{"compound": "AgAu3In4O8 (silver gold indium oxide)", "space_group": "R-3m", "method": "DFT-LDA", "remark": "doubtful: the gap is so narrow that the bands may be crossed or inverted", "theoretical band gap [eV]": 0.1}
{"compound": "AgSnBi", "space_group": "I4mm", "method": "DFT (PBEsol)", "theoretical band gap [eV]": 0.0}
{"compound": "MgPdAu6", "space_group": "Fmmm", "system": "(110) surface, 4.7 Å film", "method": "HSE06 hybrid DFT", "theoretical band gap [eV]": 0.0}
{"compound": "bismuth bromide (BiBr3)", "space_group": "P2_1/c", "system": "sheet, 2-layer stack", "method": "PBE0@PBE", "theoretical band gap [eV]": 4.4}
{"compound": "ScHfAu4", "system": "(010) film, about 9 Å thick ({100} on the underlying tetragonal axes)", "method": "HSE06 hybrid DFT", "theoretical band gap [eV]": 0.0}
{"compound": "Sn2Te3 (tin telluride)", "space_group": "Pnma", "system": "sheet, 1 monolayer", "method": "HSE06 hybrid DFT", "theoretical band gap [eV]": 0.5}
{"compound": "intermetallic HfAu4Ga(100) surface", "space_group": "Cmmm", "system": "4.9 Å thick film", "method": "HSE12s", "theoretical band gap [eV]": 0.0}
{"compound": "Au2Cu3", "space_group": "R-3m", "system": "(0001) surface, 7.1 Å film", "method": "HSE12", "theoretical band gap [eV]": 0.0}
{"compound": "ordered Ba0.5Sr0.5Hg2", "space_group": "F-43m", "method": "r2SCAN meta-GGA", "theoretical band gap [eV]": 0.0}
{"compound": "Pt4NiAg", "space_group": "P4/mmm", "method": "HSE06 hybrid DFT", "theoretical band gap [eV]": 0.0}
{"compound": "intermetallic CoMgIn3", "space_group": "Pm-3m", "method": "r2SCAN meta-GGA", "theoretical band gap [eV]": 0.0}
{"compound": "lithium hexafluoroplatinate(IV) (Li2PtF6)", "space_group": "P4_2/mnm", "method": "HISS", "theoretical band gap [eV]": 6.0}
{"compound": "PdSnS4", "space_group": "P-1", "method": "DD-r2SCANH", "theoretical band gap [eV]": 1.0}
{"compound": "YNi2Sb2", "system": "(100) film, about 9 Å thick (on the ordered crystal's own axes), with Fe for the outermost Ni", "method": "HSEsol", "theoretical band gap [eV]": 0.0}
{"compound": "TaPtSe2Te2", "space_group": "Pm", "system": "sheet, 1 monolayer", "method": "r2SCAN+D3(BJ)", "theoretical band gap [eV]": 0.0}
{"compound": "intermetallic Cr3Rh7", "space_group": "C2/m", "method": "vdW-DF-cx", "remark": "not the ground state", "theoretical band gap [eV]": 0.0}
{"compound": "ScMnSi (scandium manganese silicide)", "space_group": "P4/nmm", "system": "(100) facet, 3.7 Å thick film", "method": "HSE06 hybrid DFT", "theoretical band gap [eV]": 0.0}
{"compound": "RuPd2NiGe2 (ruthenium palladium nickel germanide)", "space_group": "P4_2/nmc", "system": "(001) facet, 19.1 Å thick film", "method": "v2-sregTM", "theoretical band gap [eV]": 0.0}
{"compound": "intermetallic MgPt2Al(110) surface", "space_group": "P4/mmm", "system": "8.2 Å thick film", "method": "HSE12s+SOC", "theoretical band gap [eV]": 0.0}
{"compound": "intermetallic Sc2Pt2Ga", "system": "(100) film, film thickness ~8 Å, plane indexed on the ordered lattice, In replacing the outermost Ga atoms", "method": "HSE06 hybrid DFT", "theoretical band gap [eV]": 0.0}
{"compound": "La2CoNiO6 (lanthanum cobalt nickel oxide)", "space_group": "R-3", "system": "(11-20) facet, 5.4 Å thick film", "method": "DFT (PBEsol)", "theoretical band gap [eV]": 0.0}
{"compound": "V4AuAsN2(11-20) surface", "space_group": "P-6m2", "system": "4.5 Å thick film", "method": "HSE06 hybrid DFT", "theoretical band gap [eV]": 0.0}
{"compound": "HfZr2ZnP (hafnium zirconium zinc phosphide)", "space_group": "Cmc2_1", "method": "rVV10+SOC", "remark": "doubtful: it relaxed to a cell whose proportions differ from the given one's by over 8%", "theoretical band gap [eV]": 0.0}
{"compound": "Hf6CuTe2 (hafnium copper telluride)", "system": "(10-10) film, film thickness ~13 Å, plane indexed on the ordered lattice, Zr replacing the outermost Hf atoms", "method": "HISS", "theoretical band gap [eV]": 0.0}
{"compound": "intermetallic HfAuCuIn", "system": "(110) film, thickness ≈ 9 Å, Ag substituted for the outermost Cu", "method": "HSE06 hybrid DFT", "theoretical band gap [eV]": 0.0}
{"compound": "RhPtCu2", "space_group": "R3m", "system": "(11-20) surface, 4.0 Å film", "method": "SOGGA", "theoretical band gap [eV]": 0.0}
{"compound": "alpha-cristobalite beryllium fluoride", "space_group": "P4_12_12", "method": "HSE12", "theoretical band gap [eV]": 11.0}
{"compound": "BaAgZn2", "space_group": "R-3m", "system": "(11-20) surface, 4.5 Å film", "method": "r2SCAN+SOC", "theoretical band gap [eV]": 0.0}
{"compound": "InAl4N2P3", "space_group": "Cm", "method": "HSE06 hybrid DFT", "theoretical band gap [eV]": 0.5}
{"compound": "intermetallic Ta3Au2(001) surface", "space_group": "I4/mmm", "system": "7.6 Å thick film", "method": "HSE03", "theoretical band gap [eV]": 0.0}
{"compound": "intermetallic Ba3Sr3Ca", "space_group": "P6_3/m", "method": "HISS", "theoretical band gap [eV]": 0.0}
{"compound": "Hf2AlN MAX phase", "method": "r2SCAN meta-GGA", "theoretical band gap [eV]": 0.0}